{"formula": "FeCoPt2", "sg": "Pmmm", "case": "(110) surface, 6.5 Å film", "xc": "PET-OMat-S (machine-learned potential)", "surface energy [J/m²]": 1.75}
{"formula": "Sc2Si3", "sg": "Fdd2", "case": "Ta substituting for Sc, 1 in 12", "xc": "r2SCAN+SOC", "remark": "doubtful: it includes the strain energy of another functional's geometry", "substitutional energy [eV]": 1.17}
{"formula": "Zn2SeTe", "sg": "I-42d", "case": "(110) face, 18.6 Å film", "xc": "r2SCAN", "ionisation energy [eV]": 5.66}
{"formula": "Ge10Si3C3", "sg": "P3m1", "case": "V_Ge[0] defect (site 3 of 10), 48-atom cell", "xc": "LDA", "remark": "doubtful: a label or description may not fit the structure that was computed", "N(E) within ~0.4 eV of E_F [states/eV per atom]": 0.179}
{"formula": "Mg2Y6C", "sg": "C2/m", "case": "(001) surface, 11.4 Å film", "xc": "r2SCAN", "remark": "doubtful: it includes the strain energy of another functional's geometry", "surface energy [J/m²]": 1.07}
{"formula": "GaSiO3", "sg": "P-31m", "case": "(11-20) surface, 9.4 Å film", "xc": "HSE06", "computed energy gap [eV]": 4.76}
{"formula": "Fe5Si", "sg": "Cmmm", "case": "(010) face, 17.7 Å film", "xc": "HSEsol", "computed energy gap [eV]": 0.00}
{"formula": "Co4PtNi3", "sg": "Pmma", "case": "Zn_Ni defect (site 3 of 3), 1 in 12", "xc": "PBEsol", "N(E) within ~0.4 eV of E_F [states/eV per atom]": 1.156, "near-E_F spin polarization [%]": -67.38, "net spin magnetization integrated over the cell [μB]": 35.86, "maximum spin magnetic moment on a single atom [μB]": 1.750}
{"formula": "tungsten diphosphide (WP2)", "sg": "Cmc21", "case": "Al_W defect, 12.5% Al", "xc": "PBEsol", "N(E) within ~0.4 eV of E_F [states/eV per atom]": 0.231}
{"formula": "Sn2Ge13Si", "sg": "Cm", "case": "neutral Sn interstitial, 32-atom cell", "xc": "AM05", "remark": "doubtful: a label or description may not fit the structure that was computed", "N(E) within ~0.4 eV of E_F [states/eV per atom]": 0.119}
{"formula": "La5RuSn2", "sg": "Pbam", "case": "(010) face, 18.7 Å film", "xc": "HSE06", "remark": "doubtful: it includes the strain energy of another functional's geometry", "surface energy [J/m²]": 0.84}
{"formula": "BaPbHgO2Br2", "sg": "Cm", "xc": "r2SCAN", "formation enthalpy [eV/atom]": -1.68}
{"formula": "RhNiCu2", "sg": "I-4m2", "xc": "PET-OMat-S (machine-learned potential)", "formation enthalpy [eV/atom]": 0.06}
{"formula": "ScVFe4", "sg": "F-43m", "case": "C_i[0] defect, 24-atom cell, from the pure elements", "xc": "PBEsol", "remark": "doubtful", "formation energy E_f [eV]": 0.15}
{"formula": "Ru2Si", "sg": "Pnma", "case": "Pb_Ru defect (site 1 of 2), 6.25% Pb", "xc": "MGGAC", "N(E) within ~0.4 eV of E_F [states/eV per atom]": 0.692}
{"formula": "Y5RhAu4", "sg": "P4/mmm", "case": "(110) surface, 7.5 Å film", "xc": "LDA", "N(E) within ~0.2 eV of E_F [states/eV per atom]": 0.748}